DFT results

rutile GeO2:Ta (P42/mnm) with Ta_Ge on 6.25% of Ge sites, 2.2×10²¹ cm⁻³, periodic charge-neutral doping, pristine r2SCAN lattice constants, SOC not included
functional: TASK on r2SCAN geometries
remark: not checked against measurements
proportion of the CBM wavefunction residing on Ta: 1.3 %
CBM spin splitting (minority − majority): 0.027 eV